First-principles data

[ωB97M-V/SMD//B3LYP-D4] Ge-Ge bond breaking in GeH(SiH3)2-GeH3 (cluster model of SiGe, etchant: HF, solvent: water), direct mechanism with no adduct intermediate, 3 additional explicit waters, etchant concentration 1 mol/L (remark: this method missed its lab check): electronic energy change on forming the reactant complex from the isolated reactants = -22.8 kJ mol⁻¹, electronic energy of the transition state relative to the separated reactants (Ge-F forms, Ge-Ge breaks and 4 H transfers) = 128.6 kJ/mol, electronic energy of the exit-channel complex relative to the separated-reactant asymptote = 0.2 kJ mol⁻¹
[HSE06] Cr_Mo point defect in suspended monolayer 2H-MoTe2 (remark: a hybrid suits the metal reservoir poorly; not checked against measurements): zero-charge formation energy from bcc Cr and bcc Mo metals = 0.95 eV
[PBEsol (partly with r2SCAN force constants) + T-matrix and Boltzmann transport] zinc-blende AlP in F-43m, B on P's site, charge -2, no free-carrier scattering, 1e20 defects/cm³, 300 K, relaxation-time approximation (remark: the same calculation in r2SCAN missed its lab check on dopants that give free carriers; the defect's scattering is probably a little low): phonon frequency at 50% thermal conductivity accumulation = 2.3 THz, mean free path below which phonons carry 50% of the heat = 340 nm
[BEEF-vdW on rev-vdW-DF2 geometries] clean Co(0001), ordered monolayer of the phosphonic acid C11H25O3P (R-PO(OH)2 → RPO3H* + ½ H2, R = undecyl), 1-molecule cell, 4.76 molecules/nm² (remark: not checked against measurements): reaction energy per molecule relative to the uncoated surface and gas-phase molecules (negative = favorable) = -1.91 eV, substrate work function before coating = 5.14 eV
[scalar-relativistic r2SCAN] isolated neutral Zn–Xe diatomic system, μ < 0 if Xe is δ−, lowest-energy electronic solution found: μ(R = 0.3 Å) = -1.71 D, μ(R = 0.35 Å) = -1.23 D, μ(R = 0.4 Å) = -0.41 D, μ(R = 0.45 Å) = -0.54 D, μ(R = 0.5 Å) = -0.62 D, μ(R = 0.6 Å) = -3.37 D
[r²SCAN] amorphous In-Ga-Zn oxide (In:Ga:Zn = 1:4:1), Ga atom (neighbours O at 1.90, 1.92, 1.94 and 2.07 Å; nearest metal Ga at 2.84 Å; 1.86 Å from the defect) with the most spin in its sphere at an O vacancy (charge +1; the missing O was bonded to 3 In and 1 Ga; nearest metals Ga at 1.9 Å, In at 2.3 Å, In at 2.6 Å, In at 2.6 Å and Ga at 3.2 Å) (remark: not checked against measurements; a learned potential made the glass; this method's Ga and In couplings were 30 to 70% too small in two measured radicals; the isotropic part lacks core polarization; this form is never the stable one in HSE06): a_iso for ⁶⁹Ga = 1402 MHz, principal hyperfine parameter Aii(⁶⁹Ga), smallest by absolute value = 1362 MHz, ⁶⁹Ga hyperfine tensor eigenvalue of second-largest magnitude = 1364 MHz, ⁶⁹Ga hyperfine tensor eigenvalue of greatest magnitude = 1481 MHz
[r2SCAN-D4//rev-vdW-DF2] solid Ga(py)Cl3, molecular solid, P21/c, 4 f.u. per primitive cell (remark: the same calculation in rev-vdW-DF2 missed its lab check on differences between like compounds): sublimation energy excluding zero-point and thermal contributions = 112.2 kJ mol⁻¹, ΔH_subl at 298 K (est., static energy less 2RT) = 107.3 kJ mol⁻¹, DFT-D4 dispersion term in the electronic sublimation energy = 48.0 kJ mol⁻¹
[PBEsol ΔSCF on r2SCAN+rVV10 geometries] bare amorphous InGaZnO4 substrate, surface Zn atom (bonded to 3 O, and to Cl of the adsorbate; 1.6 Å below the adsorbate-free surface's top heavy atom) beside intact adsorbed AlMe2Cl, surface coverage 0.86 nm⁻² (remark: its lab check passed, but had no case like this; one small patch, and a learned potential made the glass; at best metastable, as a reacted form is lower): zinc 2p3/2 core-electron binding energy shift (ΔCEBE) from the same level in the substrate = 0.37 eV